Computed values

compound	case	method	remark	U_eff = E(q+1) + E(q−1) − 2E(q) at q = -1 [eV]
interstitial C near the interface of SiO2 on 4H-SiC(1-100)	0.6 Å into the amorphous SiO2 from interface 2, bonded to 1 C + 1 O at charge +2, bonded to 1 C + 2 Si at charge -2	TASK	one site in one model; not converged with the cell's size; the same calculation in HSE06 missed its lab check	0.40